Calculated properties

When Pd9Al2Bi (No. 123) is calculated with r²SCAN, the Pd–Al nearest-neighbor distance is 2.70 Å, the minimum Pd–Pd interatomic distance is 2.71 Å and the Pd–Bi nearest-neighbor distance is 2.81 Å.

We ran r²SCAN on Y3Pd4Ge4 (No. 71) and found that its real relative permittivity (n² − k²) at 633 nm is 7.4 and its optical dielectric constant (imaginary part, 633 nm) is 17.

We ran r²SCAN on MgZrPd2Sb2 (I-42d) and found that its DOS effective mass m_d* of the conduction band is 2.0 m_0, its effective conduction band density of states (300 K) is 7e+19 cm^-3, its CB1–CB2 separation is 0.00 eV, its m_h is 0.35 m_0, its hole density-of-states effective mass is 0.32 m_0 and its valence band effective density of states N_v at 300 K is 4.5e+18 cm^-3.

When La2NiPd3Sn4 (No. 115) is calculated with r²SCAN, the number of 4d electrons per palladium atom in filled states is 9.3, the occupied Pd 4d band center relative to the Fermi level is -3.48 eV, the number of 5s electrons per tin atom in filled states is 1.4, the occupied Sn 5s band center relative to the Fermi level is -7.69 eV, the number of 5p electrons per tin atom in filled states is 2.8 and the occupied Sn 5p band center relative to the Fermi level is -2.86 eV.

When Sc3CuGa3Ge2 (No. 189) is calculated with r²SCAN, the compression modulus is 96 GPa.

When K3Nd(PO4)2 (No. 11) is calculated with r²SCAN (remark: 4f levels left out), the energy above the convex hull is 0.0 meV/atom and the ρ is 3.74 g/cc. Experiment gives it a density of 3.75 g/cm³ (monoclinic, from lattice constants).

When Sr2Zn3O5 (No. 71) is calculated with HSE06, the calculated band gap is 2.0 eV.

We ran r²SCAN on CaB4Se7 (No. 31) and found that its formation energy from the elements is -0.5 eV per atom.

We ran r2SCAN+rVV10 on C9H18N4O6 (P1) and found that its number of 2p electrons per carbon atom in filled states is 2.4, its C 2p-band center vs. VBM (occupied states) is -5.12 eV, its number of 1s electrons per hydrogen atom in filled states is 0.6, its H 1s-band center vs. VBM (occupied states) is -5.90 eV, its number of 2p electrons per oxygen atom in filled states is 4.7 and its O 2p-band center vs. VBM (occupied states) is -3.09 eV.

We ran r²SCAN on SrIr3Cu2 (No. 191) and found that its small-sphere absorption in water over the 400–700 nm range is 14 μm²/μm³ and its small-sphere absorption in water over the 700–1350 nm range is 2.9 μm²/μm³.

We ran r²SCAN on HfZrPdAg (No. 99) and found that its width of the energy range where the principal components of Re ε differ in sign is 0.00 eV and its average interband contribution to Im(ε) in the 800–2500 nm range is 28.

When Ca2MgZn (Cmcm) is calculated with r²SCAN, the number of 3d electrons per zinc atom in filled states is 10 and the occupied Zn 3d band center relative to the Fermi level is -7.13 eV.

We ran r²SCAN on Ba2Ni2CuN2 (No. 64) and found that its number of 5p electrons per barium atom in filled states is 6.0, its occupied Ba 5p band center relative to the Fermi level is -13.89 eV, its number of 3d electrons per nickel atom in filled states is 8.7, its occupied Ni 3d band center relative to the Fermi level is -2.13 eV, its number of 3d electrons per copper atom in filled states is 9.6 and its occupied Cu 3d band center relative to the Fermi level is -3.31 eV.

We ran r2SCAN+rVV10 on K2Sc2Bi2Se (No. 139) and found that its plasma energy is 1.57 eV, its root-mean-square Fermi velocity is 4.18 ×10⁵ m/s, its product of resistivity and mean free path is 86.7 ×10⁻¹⁶ Ω m², its smallest principal plasma frequency is 1.38 eV, its max. plasma freq. is 1.65 eV and its best-axis ρλ is 80.7 ×10⁻¹⁶ Ω m².

We ran r²SCAN on Fe2CrAl (No. 99) and found that its real relative permittivity (n² − k²) at 633 nm is 2.6 and its optical dielectric constant (imaginary part, 633 nm) is 24.

We ran r²SCAN on CuAg2Zn4 (P1) and found that its average volume per atom is 15 A^3/atom.